DFT results

When C on Si's site near the interface of SiO2 on 4H-SiC(1-100) (2.0 Å into the 4H-SiC from interface 1, at a site bonded to 4 C) is calculated with hybrid DFT (HSE06) (remark: one site in one model; this method missed its lab check), the thermodynamic transition level ε(+1/0) relative to the 4H-SiC valence band maximum is 0.44 eV, the E_CBM − ε(+1/0) in 4H-SiC is 2.69 eV, the E(+1/0) − EV, with EV of amorphous SiO2 is 2.59 eV, the depth of the (+1/0) defect level below the conduction band edge of amorphous SiO2 is 4.88 eV, the thermodynamic transition level ε(0/-1) relative to the 4H-SiC valence band maximum is 3.08 eV and the E_CBM − ε(0/-1) in 4H-SiC is 0.05 eV.